Ca$_3$MgC$_6$ (#6) was studied in r²SCAN, where its static permittivity equals 12.

Pt3SeS5 (R3) was studied in HISS, where its calculated smallest direct gap equals 1.900 eV.

Within r²SCAN, HfTeCl$_2$ (#160) is found to have a hole mass (harmonic mean over directions) of 0.578 m_e.

ThTeF$_2$ (#59) (-2.4% uniaxial strain along [001], other dimensions held) was studied in PBEsol, where its lowest optical phonon at the zone centre (negative if imaginary) equals 67.66 cm⁻¹.